Q: What does transition-state theory on r2SCAN+rVV10 give for the reaction [C4H9S]* + InMe3 → Me* + [C4H9S]InMe2 (InMe3 = trimethylindium) at a full inhibitor layer of butanethiol (bound by BuSH → C4H9S* + ½ H2; 5.9 per nm²) on bare Mo(110) surface (1.54 nm² supercell, gas pressure 10 Pa) (remark: not checked against measurements; other bonds change too; with estimated vibrations)?
A: The Arrhenius activation energy for product desorption into the gas phase at 250 °C is 0.96 eV, the log10(ν_des / s⁻¹) of the gaseous product at 250 °C is 20.4 and the log10(k_des/s⁻¹) of the gaseous product at 250 °C is 11.2.

Q: What does transition-state theory on r2SCAN+rVV10 give for the reaction Ru(EtCp)2 → Ru(EtCp)* + EtCp* (Ru(EtCp)2 = bis(ethylcyclopentadienyl)ruthenium) at a full inhibitor layer of butylphosphonic acid (bound by BuPO3H2 → PC4H10O3* + ½ H2; 5.4 per nm²) on bare W(110) surface (1.48 nm² supercell, gas pressure 10 Pa) (remark: not checked against measurements; a surface atom is drawn up, over an unknown barrier; from a constrained structure, not a true saddle; its electronic state is in doubt; the final products' energy is unknown; with estimated vibrations)?
A: The log10 of the net rate per site in s⁻¹ at 150 °C, ignoring competing reactions is -110.2, the log10 of the net rate per site in s⁻¹ at 250 °C, ignoring competing reactions is -89.5 and the log10 of the net rate per site in s⁻¹ at 350 °C, ignoring competing reactions is -75.3.

Q: What does r2SCAN+rVV10 give for tricarbonyl(trimethylenemethane)ruthenium adsorbed on a full inhibitor layer of aniline (bound by aniline → C6H6N* + ½ H2; 4.5 per nm²) on clean TiN(100) (1.78 nm² surface unit cell) (remark: its electronic state is in doubt)?
A: The shortest distance from the molecule's C to an inhibitor's H is 2.74 Å, the elevation of the precursor's Ru above the highest non-hydrogen atom of the undisturbed layer is 3.7 Å and the Bader net charge of the adsorbate is -0.01 e.

Q: What does HSE06 (relaxed in HSE06) give for interstitial O in amorphous In2O3 (at a site where it rests at charge 0 as a peroxide ion, with O bonded to In at 2.18 Å, In at 2.49 Å, In at 2.54 Å, and O bonded to In at 2.11 Å, In at 2.36 Å, In at 2.45 Å) (remark: a learned potential made the glass; not checked against measurements, and a related check on crystals missed; one site in one model)?
A: The correlation energy U is -0.73 eV.

Task: estimate the transition-state theory on r2SCAN on r2SCAN+rVV10 geometries result for one He atom in amorphous InGaZnO4 (remark: not checked against measurements; a learned potential made the glass; uncertain by an order of magnitude or more; a real film may be far more permeable; in some cells the energy may include a settling of the glass).
Answer: decadic logarithm of the gas permeability coefficient in mol/(m s Pa), low-concentration limit, 25 °C, median of 5 model cells -41.9, decadic logarithm of the gas permeability coefficient in mol/(m s Pa), low-concentration limit, 200 °C, median of 5 model cells -31.4 and decadic logarithm of the gas permeability coefficient in mol/(m s Pa), low-concentration limit, 400 °C, median of 5 model cells -26.1

Task: estimate the PBE0-D3(BJ) result for gaseous Si(OMe)3(OiPr).
Answer: minimum Si-O distance from the central atom to a ligand 1.622 Å, longest silicon-oxygen distance from centre to ligand 1.625 Å, IAO partial charge of the central Si atom 1.82 e and net Bader charge on the Si center 3.27 e

Task: estimate the DFT (PBEsol) result for the band of the antisymmetric C-H stretch of CH3 bonded to N (the higher in wavenumber of 2 such; 2 modes per cell) at the reacting site after the step O-H* + SiMe2(NMe2)2 → O-SiMe2(NMe2)* + HNMe2 on hydroxylated α-Al2O3(0001), with 15.3 bridging OH per nm² (1.4 nm² cell) (remark: such values missed their lab check in r2SCAN+rVV10; the product may have lower forms).
Answer: intensity-weighted mean harmonic frequency 3029 1/cm

Q: What does RPBE//rev-vdW-DF2 give for surface decomposition of C2H5* to CH3CH* + H* on the Al termination of RuAl(100)?
A: The energy barrier for the surface reaction from the adsorbed initial state is 2.00 eV.

Task: estimate the r2SCAN+rVV10 result for wurtzite Ga0.75Sc0.25N with Al on 25% of the cation sites (stress-free, one quasi-random Ga24Sc12Al12N48 cell, single domain).
Answer: clamped-ion term e33^(0) -0.77 C m⁻², ionic contribution to the piezoelectric coefficient e33 2.52 C m⁻² and elastic constant C33 without internal-strain relaxation 386 GPa

Q: What does RPBE//rev-vdW-DF2 give for CH2C(O)CHC(CH2)O(ads) → CH2C(O)CHC(CH)O(ads) + H(ads) on the Ru(10-11) surface?
A: The energy barrier for the surface reaction from the adsorbed initial state is 1.03 eV.

Q: What does r2SCAN+rVV10 give for the reaction GeH4(g) + H* → GeH3* + H2(g) (exchange with a surface group; the molecule's Ge atom gives one of its own H atoms to the leaving group, and takes the surface's) at a surface Si atom on H-covered Si0.5Ge0.5(001)-2×1, strained to the lattice of Si (−2.0%) (2.36 nm² cell) (remark: one random arrangement of the alloy)?
A: The ZPE shift of the forward reaction barrier, from the adsorbed state is -0.12 eV, the ΔZPE of the transition state relative to the separated reactants is -0.09 eV, the ZPE shift of the initial-state adsorption energy (before reaction) is 0.03 eV and the ZPE(separated products) − ZPE(separated reactants) is -0.11 eV.

Q: What does r2SCAN on HSE06 geometries give for a Ta-on-Hf substitution in m-HfO2 (charge 0, spin 1/2, about C1 symmetry, nucleus: Hf with 7 O at 2.04 to 2.26 Å, 3.29 Å from the atom with the most spin)?
A: The integrated spin magnetization in the atom's Voronoi volume is 0.001 electrons.